With DFT (HSE06), we obtain for SrCo4O8 in C2/m an E_g (HSE06 starting point for G₀W₀) of 2.49 eV. With DFT (HSE06), we obtain for NaFeTi₃O₈ in Cm an E_g (HSE06 starting point for G₀W₀) of 3.91 eV. With DFT (HSE06), we obtain for MgTiVO₄ in Imma (start: HSE06) an E_g (HSE06 starting point for G₀W₀) of 1.91 eV. Calculations on manganese metagermanate ilmenite (start: HSE06) with DFT (HSE06) yield an E_g (HSE06 starting point for G₀W₀) of 3.64 eV.